Computed values

3C-SiC (F-43m) by non-SCC DFTB (tight binding) → energy relative to the P63mc structure -5.37 meV/atom